* Ga2AlN3 [Cmc21]: DFT-PBEsol a-axis length 3.158 angstrom, lattice parameter b 16.40 angstrom, c lattice constant 5.127 angstrom
* Ru9Rh [P-6m2], Pd substituting for Ru (site 4 of 5), 11.1% Pd: DFT (r2SCAN) a-axis length 2.710 angstrom, c lattice constant 21.55 angstrom, mean distance between the dopant and its 12 nearest neighbours 2.735 angstrom, ΔV/V (per-atom volumes) 0.999 %
* Ga₂In₂Se₃Te [P3m1], selenium-site chlorine (Cl_Se) (site 3 of 3), substitution level 1/12: PBE+D3(BJ) a-axis length 3.979 angstrom, c lattice constant 16.40 angstrom, mean distance between the dopant and its 3 nearest neighbours 2.718 angstrom, ΔV/V (per-atom volumes) 0.254 %
* Pt₃RuZr₄Si₄ [Pm], silicon-site arsenic (As_Si) (site 2 of 4), substitution level 1/8: DFT-PBE a-axis length 6.637 angstrom, lattice parameter b 3.937 angstrom, c lattice constant 7.602 angstrom, mean distance between the dopant and its 9 nearest neighbours 2.718 angstrom, ΔV/V (per-atom volumes) 0.617 %
* Os₂CsO₆ [I4₁/amd]: DFT (r2SCAN) a-axis length 7.177 angstrom, c lattice constant 10.15 angstrom
* WNbS₂Se₂ [P3m1], tungsten-site bismuth (Bi_W), substitution level 1/4: PBE+D3(BJ) a-axis length 3.392 angstrom, c lattice constant 12.16 angstrom, mean distance between the dopant and its 6 nearest neighbours 2.724 angstrom, ΔV/V (per-atom volumes) 5.308 %
* PtCoGeSi [P2₁]: DFT-PBE a-axis length 4.878 angstrom, lattice parameter b 4.586 angstrom, c lattice constant 5.023 angstrom, crystal density 10.64 g/cm^3, ⟨d_NN⟩ 2.394 angstrom, β angle of the conventional unit cell 99.73 °
* In₂Sc₅N₇ [Immm]: DFT-PBEsol a-axis length 3.211 angstrom, lattice parameter b 4.532 angstrom, c lattice constant 22.32 angstrom
* wurtzite AlN [P63mc]: DFT-PBE a-axis length 3.129 angstrom, c lattice constant 5.016 angstrom, crystal density 3.201 g/cm^3, ⟨d_NN⟩ 1.902 angstrom, shortest interatomic contact 1.902 angstrom [measured: a = 3.112 Å (wurtzite), density = 3.26 g/cm³ (hexagonal, theoretical)]
* Hg2Zn3S2Se3 [Cm], Ga substituting for Hg (next to 3 S and 1 Se), 1 in 6: DFT-PBEsol a-axis length 7.000 angstrom, lattice parameter b 4.042 angstrom, c lattice constant 16.76 angstrom, mean distance between the dopant and its 4 nearest neighbours 2.349 angstrom, ΔV/V (per-atom volumes) -0.499 %
* CoMn [Pm-3m], cobalt-site platinum (Pt_Co), substitution level 1/16: DFT (r2SCAN) a-axis length 2.863 angstrom, mean distance between the dopant and its 8 nearest neighbours 2.552 angstrom, ΔV/V (per-atom volumes) 2.127 %
* Hg₃S₂Se [C2], sulfur-site phosphorus (P_S), substitution level 1/8: PBE+D3(BJ) a-axis length 7.287 angstrom, lattice parameter b 4.138 angstrom, c lattice constant 9.603 angstrom, mean distance between the dopant and its 2 nearest neighbours 2.432 angstrom, ΔV/V (per-atom volumes) -1.662 %